Calculated properties

Formula & System & Functional & Remark & Result \\
\hline
a-In2O3 & O atom (bonded to 4 In at 2.07 to 2.49 Å), undefected host, quenched structure no. 5 & r2SCAN with semicore states & such values missed their lab check; a learned potential made the glass & nuclear quadrupole coupling constant C_Q of ¹⁷O -1.31 MHz \\
reaction Sc(MeCp)3(g) + 3 AlH3(N(CH3)3)(g) → Al3Sc(s) + 3 cyclo[C(CH2)CHCHCHCH](g) + 3 N(CH3)3(g) + 6 H2(g) & - & CCSD(T) with measured sublimation enthalpies and rev-vdW-DF2's formation energy of the solid & - & enthalpy of reaction at 298 K 5.71 eV \\
OH-covered a-SiO2 with 4.1 OH sites per nm² & reaction (O)2Si(OEt)2* + H2O → (O)2Si(OH)(OEt)* + EtOH (co-reactant's ligand exchange; following O-H* + Si(OEt)4 → O-Si(OEt)3* + EtOH and then O-H* + O-Si(OEt)3* → (O)2Si(OEt)2* + EtOH; the grafted Si is bonded to two O of the surface), simulation cell of area 1.45 nm² & r2SCAN+rVV10 & one patch of a glass that a learned potential made & ZPVE correction to ΔE‡ referenced to the adsorbed reactants -0.09 eV; zero-point energy correction to the transition-state energy relative to the separated reactants 0.01 eV; zero-point energy correction to the adsorption energy before reaction 0.09 eV; zero-point vibrational energy (ZPVE) correction to the energy of reaction, from separated reactants to separated products 0.03 eV \\
polar orthorhombic (Pca21) ZrO2 with Al on 6.25% of the cation sites and Cl on 3.12% of the anion sites & stress-free, one quasi-random Zr30Al2O62Cl2 cell, uniform polarization reversal with oxygen crossing the cation planes, through Pbcm & r2SCAN+rVV10 & not checked against measurements & transition-state energy for polarization switching, relative to the initial polar state 119.6 meV per formula unit; total energy change on polarization reversal with the dopant configuration frozen 0.2 meV per formula unit; switched charge density along c divided by two (P_s) 73.7 μC cm⁻² \\
amorphous mixed oxide of indium, gallium and zinc in the atomic proportions 2:3:1 & O atom (bonded to 1 In and 2 Ga at 1.83 to 2.04 Å), undefected host, quenched structure no. 6 & LAK on r2SCAN geometries & such values missed their lab check; a learned potential made the glass & nuclear quadrupole coupling constant C_Q of ¹⁷O 4.18 MHz \\
substitutional zirconium on an titanium site in a-TiB2 & arithmetic mean over sites & PBEsol on r2SCAN geometries & not checked against measurements; a learned potential made the glass; sites were chosen for an easy hop of the host's atom & dopant–vacancy pair binding energy, adjacent Ti vacancy, positive if attractive 0.15 eV; energy barrier for hopping into an adjacent Ti vacancy 1.61 eV; vacancy-assisted diffusion activation energy measured from the Ti self-diffusion value (difference of migration barriers, less the binding to the vacancy) -0.28 eV \\
Ga1 P1 & palladium dopant on a gallium site, spin magnetic moments of 1 and 0 μB in charge states -2 and -3, respectively & HSE & such values missed their lab check & relaxation energy in charge state -2, from the equilibrium geometry of charge state -3 0.18 eV; dimensionless Huang–Rhys coupling constant S for the defect relaxing in charge state -2 from its charge -3 geometry 9.9; effective vibrational energy ħΩ of the charge -2 state along the -2/-3 configuration coordinate 17 meV; relaxation energy in charge state -3, from the equilibrium geometry of charge state -2 0.17 eV; dimensionless Huang–Rhys coupling constant S for the defect relaxing in charge state -3 from its charge -2 geometry 9.4; effective vibrational energy ħΩ of the charge -3 state along the -2/-3 configuration coordinate 16 meV \\
a single Ti adatom on Ag(111) under 1.5% of biaxial tension & - & RPBE & not checked against measurements & lowest-barrier direction's hop activation energy 0.016 eV \\